Calculated properties

At the r²SCAN+rVV10 level, monoclinic C2 Co1 N2 S2 [C2/m, No. 12] shows a density of 2.77 g/cc. Experimentally, it has a density of 1.955 g/cm³.
At the r2SCAN level, tetragonal Ba1 F1 S2 Sb1 [P4/nmm, No. 129] shows a density of 4.73 g/cc.
According to r2SCAN, orthorhombic Ru2 Se2 Y7 [Imm2, No. 44] has a density of 5.93 g/cc.
According to r2SCAN, YbPt3 [Pm-3m] has a density of 18.7 g/cc.
At the r²SCAN+U level, tetragonal Ag1 F6 Mn1 [I4/mmm, No. 139] shows a density of 3.62 g/cc.
At the r2SCAN level, orthorhombic Ag1 In5 [Cmmm, No. 65] (remark: elastically unstable) shows a density of 7.79 g/cc.
According to r2SCAN, hexagonal Ag1 Au1 B2 Pt6 [P6/mmm, No. 191] (remark: elastically unstable) has a density of 17 g/cc.
At the r²SCAN+rVV10 level, orthorhombic Bi2 Cu1 S4 [Pnma, No. 62] shows a density of 5.80 g/cc.